Simulation summary

rev-vdW-DF2 gives the reaction TaBr* → Ta* + Br* on N-terminated ε-TaN(10-11) a Ta-Br bond length in the transition state (breaking bond) of 3.32 Å, a ν$_{imag}$ of the transition state (magnitude, slab frozen) of 45 1/cm, a Q$_{ads}$^TS (Bader, net) of 0.33 e and a ZPE(TS) − ZPE(reactant state) of -0.01 eV.